Simulation summary

We ran r²SCAN on HSE06 geometries on interstitial O in bixbyite In2O3 (Ia-3) (charge -1, spin 1/2, about C1 symmetry, nucleus: In with 7 O at 2.15 to 2.42 Å, 2.15 Å from the atom with the most spin) (remark: this charge is never the stable one; the isotropic part lacks core polarization) and found that its isotropic hyperfine coupling constant a_iso for ¹¹⁵In is -119 MHz and its ¹¹⁵In dipolar hyperfine coupling T (A∥ = A_iso + 2T) is -3.62 MHz.
When the Al-O pair (Al_Ga–Oᵢ) in monoclinic indium gallium zinc oxide (P2/m) (Ga and Zn ordered in rows, charge +1, spin 1/2, about Cs symmetry, nucleus: In with 6 O at 2.16 to 2.24 Å, 4.62 Å from the atom with the most spin) is calculated with r²SCAN on HSE06 geometries (remark: the isotropic part lacks core polarization), the isotropic hyperfine coupling constant a_iso for ¹¹⁵In is -18.4 MHz and the ¹¹⁵In dipolar hyperfine coupling T (A∥ = A_iso + 2T) is 0.20 MHz.